DFT results

Calculations on a rearranged form of bare C54-TiSi2(001), after adsorbing 0.6 N per nm² (1.57 nm² cell) with r²SCAN+rVV10 (remark: a rebuilt layer, which a real surface needn't reach) yield a mean net atomic charge (Bader) before modification, surface Ti that gains 1 added N neighbors of 1.23 e, a mean net atomic charge (Bader) after modification, surface Ti with 1 added N neighbours of 1.40 e, an average length of intact back bonds to Si and Ti before modification, for surface Ti that bonds to 1 added N of 2.649 angstrom and a mean bond length of the unbroken Ti–Si and Ti–Ti backbonds after surface modification (surface Ti bound to 1 of the added N atoms) of 2.686 angstrom.
Calculations on AlN(0001) with a 3/4 ratio of F to top-layer Al, after replacement of 6.0 N per nm² with 3 F per N (surface area of 1.00 nm² per cell) with r²SCAN+rVV10 (remark: a rebuilt layer, which a real surface needn't reach; the polar slab has an unscreened field) yield a mean net atomic charge (Bader) before modification, surface Al that gains 2 added F neighbors of 2.52 e, a mean net atomic charge (Bader) after modification, surface Al with 2 added F neighbours of 2.57 e, a ⟨d⟩ before modification (intact back bonds to F and N, surface Al receiving 2 added F) of 1.930 angstrom and an average length of intact back bonds to F and N after modification, for surface Al bonded to 2 added F of 1.895 angstrom.
With r²SCAN+rVV10, we obtain for restructured fluorinated hexagonal La2O3(0001) bearing F, with 3.3 O per nm² each replaced by 2 F (surface area of 1.20 nm² per cell) (remark: a rebuilt layer, which a real surface needn't reach; the slab may be too thin) a mean net atomic charge (Bader) before modification, surface La that gains 1 added F neighbors of 2.18 e, a mean net atomic charge (Bader) after modification, surface La with 1 added F neighbours of 2.19 e, a ⟨d⟩ before modification (intact back bonds to F and O, surface La receiving 1 added F) of 2.476 angstrom and an average length of intact back bonds to F and O after modification, for surface La bonded to 1 added F of 2.471 angstrom.
Calculations on silicon (111) surface, initially bare with a (2×2) adatom and rest-atom structure, with 10.4 × 10¹⁴ Br atoms/cm² adsorbed (surface area of 1.53 nm² per cell) with r²SCAN+rVV10 (remark: a rebuilt layer, which a real surface needn't reach) yield a mean Bader charge on the unmodified surface, lifted Si bonded to 1 added Br of 0.13 e, a mean net Bader charge after modification, lifted surface Si atoms bonded to 1 added Br atoms of 0.76 e, a mean Si–Si back-bond length before modification (intact bonds, lifted surface Si bonded to 1 added Br) of 2.470 angstrom and an average length of the intact Si–Si back bonds after surface modification, for a lifted surface Si bonded to 1 added Br of 2.498 angstrom.
Calculations on 4.9 Cl atoms nm⁻² on initially bare Si0.5Ge0.5(100) with p(2×2) buckled dimers (surface area of 1.23 nm² per cell) with r²SCAN+rVV10 (remark: one random arrangement of the alloy) yield a mean net atomic charge (Bader) before modification, surface Si that gains 1 added Cl neighbors of 0.03 e, a mean net atomic charge (Bader) after modification, surface Si with 1 added Cl neighbours of 0.86 e, an average length of intact back bonds to Ge and Si before modification, for surface Si that bonds to 1 added Cl of 2.382 angstrom and a mean bond length of the unbroken Si–Ge and Si–Si backbonds after surface modification (surface Si bound to 1 of the added Cl atoms) of 2.412 angstrom.
Calculations on initially bare ZrN(100) after substitution of 7.2 N/nm² by O (surface area of 0.84 nm² per cell) with r²SCAN+rVV10 yield a mean net atomic charge (Bader) before modification, surface Zr that gains 1 added O neighbors of 1.91 e, a mean net atomic charge (Bader) after modification, surface Zr with 1 added O neighbours of 1.72 e, a d_bb(Zr–N), mean over intact back bonds, before modification, surface Zr bonded to 1 added O of 2.288 angstrom and a mean interatomic distance along intact Zr–N back bonds in the modified surface, for surface Zr binding 1 added O of 2.281 angstrom.
Calculations on initially bare tetragonal SrTiO3(001), TiO2-ended, after replacing 5.0 O per nm² by S (surface area of 1.21 nm² per cell) with r²SCAN+rVV10 (remark: a rebuilt layer, which a real surface needn't reach) yield a mean net atomic charge (Bader) before modification, surface Sr that gains 1 added S neighbors of 1.62 e, a mean net atomic charge (Bader) after modification, surface Sr with 1 added S neighbours of 1.60 e, a d_bb(Sr–O), mean over intact back bonds, before modification, surface Sr bonded to 1 added S of 2.698 angstrom and a mean interatomic distance along intact Sr–O back bonds in the modified surface, for surface Sr binding 1 added S of 2.680 angstrom.
With r²SCAN+rVV10, we obtain for Au(100) slab, initially bare, with H surface coverage of 17.8 atoms per square nanometre (surface area of 1.34 nm² per cell) (remark: a rebuilt layer, which a real surface needn't reach) a mean net atomic charge (Bader) before modification, surface Au that gains 1 added H neighbors of 0.00 e, a mean net atomic charge (Bader) after modification, surface Au with 1 added H neighbours of 0.02 e, a mean Au–Au back-bond length before modification, for back bonds that stay intact, surface Au bonded to 1 of the added H of 2.894 angstrom and an avg. Au-Au back bond length, modified surface, intact bonds, surface Au with 1 added H of 2.892 angstrom.
Calculations on Ru(10-10) slab, initially bare, with Br surface coverage of 17.4 atoms per square nanometre (surface area of 0.92 nm² per cell) with r²SCAN+rVV10 (remark: a lower structure may exist; a rebuilt layer, which a real surface needn't reach; its electronic state is in doubt; r2SCAN+rVV10's magnetism here may be an artefact) yield a mean net atomic charge (Bader) before modification, surface Ru that gains 1 added Br neighbors of -0.03 e, a mean net atomic charge (Bader) after modification, surface Ru with 1 added Br neighbours of 0.13 e, a mean Ru–Ru back-bond length before modification, for back bonds that stay intact, surface Ru bonded to 1 of the added Br of 2.645 angstrom and an avg. Ru-Ru back bond length, modified surface, intact bonds, surface Ru with 1 added Br of 2.642 angstrom.
With r²SCAN+rVV10, we obtain for the initially bare GaAs(110) surface at HBr coverage of 8.9 nm⁻² (surface area of 1.35 nm² per cell) (remark: a rebuilt layer, which a real surface needn't reach) a mean net atomic charge (Bader) before modification, surface Ga that gains 1 added Br neighbors of 0.71 e, a mean net atomic charge (Bader) after modification, surface Ga with 1 added Br neighbours of 0.94 e, a d_bb(Ga–As), mean over intact back bonds, before modification, surface Ga bonded to 1 added Br of 2.442 angstrom and a mean interatomic distance along intact Ga–As back bonds in the modified surface, for surface Ga binding 1 added Br of 2.442 angstrom.
Calculations on a rearranged form of α-cristobalite SiO2(101) with NH2, after adsorbing 0.6 HCl per nm² (1.63 nm² cell) with r²SCAN+rVV10 (remark: the surface is metastable, as it has a lower form) yield a mean net atomic charge (Bader) before modification, surface N that gains 1 added H neighbors of -1.61 e and a mean net atomic charge (Bader) after modification, surface N with 1 added H neighbours of -1.46 e.
Calculations on a slab of GaN(0001) passivated with NH2 on ¾ of its uppermost Ga atoms and NH3 on the remaining ¼, at an added HCl coverage of 3.8 per nm² (surface area of 1.05 nm² per cell) with r²SCAN+rVV10 (remark: a rebuilt layer, which a real surface needn't reach; the polar slab has an unscreened field) yield a mean Bader charge on the unmodified surface, lifted Ga bonded to 1 added Cl of 1.69 e and a mean net Bader charge after modification, lifted surface Ga atoms bonded to 1 added Cl atoms of 1.77 e.
With r²SCAN+rVV10, we obtain for diamond(111), with one H on each top C atom, after adsorbing 2.3 O per nm² (0.88 nm² cell) a mean net atomic charge (Bader) before modification, surface C that gains 1 added O neighbors of 0.02 e, a mean net atomic charge (Bader) after modification, surface C with 1 added O neighbours of 0.47 e, a mean C–C back-bond length before modification, for back bonds that stay intact, surface C bonded to 1 of the added O of 1.532 angstrom and an avg. C-C back bond length, modified surface, intact bonds, surface C with 1 added O of 1.540 angstrom.
With r²SCAN+rVV10, we obtain for initially bare Cu2O(111), after adsorbing 14.5 HCl per nm² (1.24 nm² cell) (remark: a rebuilt layer, which a real surface needn't reach) a mean net atomic charge (Bader) before modification, surface O that gains 2 added H neighbors of -1.14 e, a mean net atomic charge (Bader) after modification, surface O with 2 added H neighbours of -1.22 e, a d_bb(O–Cu), mean over intact back bonds, before modification, surface O bonded to 2 added H of 1.869 angstrom and a mean interatomic distance along intact O–Cu back bonds in the modified surface, for surface O binding 2 added H of 1.897 angstrom.
Calculations on O adsorbed on clean InP(110), coverage 4.1 nm⁻² (surface area of 1.47 nm² per cell) with r²SCAN+rVV10 (remark: a rebuilt layer, which a real surface needn't reach) yield a mean net atomic charge (Bader) before modification, surface P that gains 3 added O neighbors of -0.82 e and a mean net atomic charge (Bader) after modification, surface P with 3 added O neighbours of 2.94 e.
With r²SCAN+rVV10, we obtain for a rearranged m-HfO2(001) slab with HBr adsorbed on the bare surface at an areal density of 11.4 nm⁻² (surface area of 1.05 nm² per cell) (remark: a rebuilt layer, which a real surface needn't reach) a mean Bader charge on the unmodified surface, lifted Hf bonded to 4 added Br of 2.65 e, a mean net Bader charge after modification, lifted surface Hf atoms bonded to 4 added Br atoms of 2.44 e, a ⟨d(Hf–O)⟩ before modification (unbroken back bonds, lifted surface Hf bound to 4 added Br) of 1.927 angstrom and a mean intact Hf–O back-bond length after modification for a raised surface Hf atom bound to 4 added Br of 2.183 angstrom.
Calculations on H adsorbed on clean NbN(100), coverage 20.6 nm⁻² (surface area of 0.78 nm² per cell) with r²SCAN+rVV10 (remark: a rebuilt layer, which a real surface needn't reach) yield a mean net atomic charge (Bader) before modification, surface Nb that gains 1 added H neighbors of 1.72 e, a mean net atomic charge (Bader) after modification, surface Nb with 1 added H neighbours of 1.65 e, a d_bb(Nb–N), mean over intact back bonds, before modification, surface Nb bonded to 1 added H of 2.206 angstrom and a mean interatomic distance along intact Nb–N back bonds in the modified surface, for surface Nb binding 1 added H of 2.225 angstrom.
Calculations on Ge(111):H with one H on every top-layer Ge atom, plus 4.8 adsorbed H per nm² (surface area of 1.25 nm² per cell) with r²SCAN+rVV10 (remark: a rebuilt layer, which a real surface needn't reach) yield a mean net atomic charge (Bader) before modification, surface Ge that gains 1 added H neighbors of 0.21 e, a mean net atomic charge (Bader) after modification, surface Ge with 1 added H neighbours of 0.52 e, a mean Ge–Ge back-bond length before modification, for back bonds that stay intact, surface Ge bonded to 1 of the added H of 2.443 angstrom and an avg. Ge-Ge back bond length, modified surface, intact bonds, surface Ge with 1 added H of 2.428 angstrom.
With r²SCAN+rVV10, we obtain for initially bare Ir(100), after adsorbing 13.6 S per nm² (1.18 nm² cell) (remark: a rebuilt layer, which a real surface needn't reach) a mean net atomic charge (Bader) before modification, surface Ir that gains 2 added S neighbors of -0.04 e, a mean net atomic charge (Bader) after modification, surface Ir with 2 added S neighbours of 0.15 e, a mean Ir–Ir back-bond length before modification, for back bonds that stay intact, surface Ir bonded to 2 of the added S of 2.680 angstrom and an avg. Ir-Ir back bond length, modified surface, intact bonds, surface Ir with 2 added S of 2.739 angstrom.
With r²SCAN+rVV10, we obtain for a rearranged form of amorphous Si3N4 with F and NH, after adsorbing 3.4 HF per nm² (surface area of 1.16 nm² per cell) (remark: a rebuilt layer, which a real surface needn't reach; one patch of a glass that a learned potential made) a mean Bader charge on the unmodified surface, lifted N bonded to 1 added H of -2.00 e and a mean net Bader charge after modification, lifted surface N atoms bonded to 1 added H atoms of -1.61 e.
Calculations on initially bare bixbyite Y2O3(111) after replacing 4.6 O per nm² with S (surface area of 1.94 nm² per cell) with r²SCAN+rVV10 (remark: a rebuilt layer, which a real surface needn't reach) yield a mean net atomic charge (Bader) before modification, surface Y that gains 1 added S neighbors of 2.19 e, a mean net atomic charge (Bader) after modification, surface Y with 1 added S neighbours of 2.14 e, a d_bb(Y–O), mean over intact back bonds, before modification, surface Y bonded to 1 added S of 2.271 angstrom and a mean interatomic distance along intact Y–O back bonds in the modified surface, for surface Y binding 1 added S of 2.226 angstrom.
With r²SCAN+rVV10, we obtain for 4H-SiC(000-1) terminated by one H per top-layer C atom, after adsorption of 3.1 HF nm⁻² (surface area of 0.98 nm² per cell) (remark: a rebuilt layer, which a real surface needn't reach; on the hexagonally stacked one of this polytype's two terraces) a mean net atomic charge (Bader) before modification, surface C that gains 1 added H neighbors of -2.42 e, a mean net atomic charge (Bader) after modification, surface C with 1 added H neighbours of -1.70 e, a d_bb(C–Si), mean over intact back bonds, before modification, surface C bonded to 1 added H of 1.877 angstrom and a mean interatomic distance along intact C–Si back bonds in the modified surface, for surface C binding 1 added H of 1.866 angstrom.
Calculations on Cu(100) slab, initially bare, with S surface coverage of 15.8 atoms per square nanometre (surface area of 1.01 nm² per cell) with r²SCAN+rVV10 (remark: a rebuilt layer, which a real surface needn't reach) yield a mean Bader charge on the unmodified surface, lifted Cu bonded to 3 added S of -0.02 e, a mean net Bader charge after modification, lifted surface Cu atoms bonded to 3 added S atoms of 0.48 e, a mean Cu–Cu back-bond length before modification (intact bonds, lifted surface Cu bonded to 3 added S) of 2.518 angstrom and an average length of the intact Cu–Cu back bonds after surface modification, for a lifted surface Cu bonded to 3 added S of 2.534 angstrom.